[HSE06] monoclinic HfO2 in P21/c, complex formed by a nitrogen dopant on an oxygen site and a zirconium dopant on a hafnium site, charge +2, spin 1/2, on the O site with 3 Hf at a mean 2.08 Å, about C1 symmetry, nucleus: Hf with 6 O at 2.05 to 2.23 Å and 1 N at 2.24 Å, 2.24 Å from the atom with the most spin: Voronoi atomic spin population ρ = -0.005 electrons, atomic d spin population ρ_d (PAW sphere) = -0.006 electrons